compound; space group; system; functional; mean density of states in a window of roughly ±0.2 eV centred on EF [states/eV per atom]; spin polarization P close to the Fermi level [%]; largest single-site spin moment (m_max) [μB]; E_strain [meV per atom]; mean in-plane normal stress in the tension-positive convention [GPa]
TiTaCo6; P4/mmm; +4.5% biaxial strain in the (100) plane; PBE; 1.058; -76.13; 1.208; 30.23; 8.414